{"formula": "Au4InSi", "sg": "C2", "xc": "DFT (PBEsol)", "average of the 12 shortest interatomic distances from the Si site [Å]": 3.024}